Calculated properties

wet-etch step in which HF in water breaks the In-As bond of the InAs cluster model In(OH)2(H2O)-AsH2, no further explicit waters, etchant at 1 mol/L, an alternative to the lowest path found, a path on which the metal first binds the new group by LC-ωPBE-D3(BJ)/SMD//B3LYP-D4 (remark: this method missed its lab check; the metal has fewer neighbors than in many solids, so may react far more easily than its film; the metal may hold too few waters; ωB97M-V's barriers on metals are below measured ones) → ΔG‡ at 25 °C (maximum rise in G from the reactants or any prior minimum) 100.5 kJ mol⁻¹
the gas-phase protolysis V(N(CH3)2)4 + N2H4 → V(N(CH3)2)3(NH2NH) + HN(CH3)2 by PBE0-D3(BJ)//ωB97X-D3(BJ) (remark: the same calculation in ωB97M-V missed its lab check on transition metals' reaction enthalpies) → ΔH of reaction at 298 K 4.9 kJ mol⁻¹